DFT results

r2SCAN+rVV10 gives monoclinic SnMnSe₃ (P2₁/m, No. 11) a magnetic moment of 0.00 μB per atom.
r2SCAN predicts that cubic IrFeZrSc (F-43m, No. 216) has a magnetic moment of 0.00 μB per atom.
r2SCAN gives rhombohedral In₇MgBa₁₂ (R-3, No. 148) a magnetic moment of 0.15 μB per atom.
r2SCAN+rVV10 predicts that triclinic C₁₆H₂₄N₂NiO₁₀S₂ (P-1, No. 2) has a magnetic moment of 0.04 μB per atom.
r2SCAN+U predicts that monoclinic Co₃NiPbO₈ (C2/m, No. 12) has a magnetic moment of 0.00 μB per atom.
r2SCAN gives triclinic Pt₂Pd₃Rh₂ (P-1, No. 2) a magnetic moment of 0.64 μB per atom.
r2SCAN+rVV10 predicts that Pu2BrCl3 (C2/m) has a magnetic moment of 2.00 μB per atom.
r2SCAN gives orthorhombic Al₃Ba₄Si (Pmm2, No. 25) a magnetic moment of 0.00 μB per atom.